According to r²SCAN+rVV10, tetragonal SrS2(001)/cubic CaTe(100) has a work of separation of 0.58 J/m², a shortest distance across of 2.89 Å and an interface dipole of 0.46 eV. At the r²SCAN+rVV10 level, the Zn(0001)–Li2O(111) (antifluorite structure) interface (remark: this method failed a lab check: a work of adhesion's change between two substrates) shows a work of separation of 0.54 J/m², a work of adhesion (at most twice the metal's surface energy) of 0.54 J/m² and a contact angle of 94 degrees. At the r²SCAN+rVV10 level, tetragonal SrS2(100)/cubic La2O3(110) shows a work of separation of 0.74 J/m², a shortest distance across of 2.48 Å and an interface dipole of 1.93 eV. At the r²SCAN+rVV10 level, orthorhombic CaAg(001)/tetragonal CuInSe2(110) (remark: this method failed a lab check: work of separation) shows a work of separation of 1.58 J/m². At the r²SCAN+rVV10 level, cubic CoSi(111)/tetragonal BaAu2O4(100) (remark: this method failed a lab check: work of separation) shows a work of separation of 4.05 J/m². At the r²SCAN+rVV10 level, Pm-3m SrTiO3(110) on Fd-3m ZnAl2O4(110) shows a work of separation of 2.80 J/m², a shortest distance across of 1.80 Å and an interface dipole of -1.20 eV. At the r²SCAN+rVV10 level, A15 Cr3Si(100)/hexagonal YB2(10-11) shows a work of separation of 3.37 J/m², a shortest distance across of 1.93 Å and a contact potential of 0.87 eV. At the r²SCAN+rVV10 level, chalcopyrite ZnSnSb2(110)/chalcopyrite CuInTe2(110) shows a work of separation of 1.11 J/m², a shortest distance across of 2.52 Å and an interface dipole of 0.01 eV.